- KNi2Se3 (space group R-3m): DFT-PBE net magnetic moment μ 0.00 μB/atom
- chalcopyrite AgFeSe$_2$ (space group #122): r2SCAN+rVV10 net magnetic moment μ 0.00 μB/atom
- Ba$_4$SrTl$_2$Bi (space group #140): r2SCAN+rVV10 net magnetic moment μ 0.12 μB/atom
- lithium beryllium phosphate (space group #146): DFT-r2SCAN net magnetic moment μ 0.00 μB/atom
- Si (space group Ia-3): LAK net magnetic moment μ 0.00 μB/atom
- calcium superoxide (space group #86): DFT-r2SCAN net magnetic moment μ 0.40 μB/atom
- Co(OH)$_3$ (space group #1): r2SCAN+U+rVV10 net magnetic moment μ 0.00 μB/atom
- PbNi3O6 (space group C2/m): r2SCAN+rVV10 net magnetic moment μ 0.00 μB/atom
- Sr2HfTiO6 (space group R-3): r2SCANh net magnetic moment μ 0.00 μB/atom
- Rb(ClO4)Ne (space group F-43m): DFT-r2SCAN net magnetic moment μ 0.00 μB/atom
- TcMn$_6$Ir$_6$ (space group #63): DFT-r2SCAN net magnetic moment μ 0.00 μB/atom
- TlCdVO$_4$ (space group #8): DFT-r2SCAN net magnetic moment μ 0.00 μB/atom